| Formula | Space group | Method | Energy relative to the P3m1 structure [meV/atom] |
|---|---|---|---|
| 3C-silicon carbide | F$\bar{4}$3m, No. 216 | Tersoff (force field) | -28.50 |